DFT results

TaNb [P21/m] | HSEsol | bulk modulus: 200 GPa
Ta2GeSi3 [P4mm] | hybrid DFT (HSE06) | bulk modulus: 188 GPa
Ta3Nb2Ag [P4/mmm] | DFT-PBEsol | bulk modulus: 185 GPa
Mg2PdSi2 [P4/mbm] | PET-OMAD-S (machine-learned potential) | bulk modulus: 93 GPa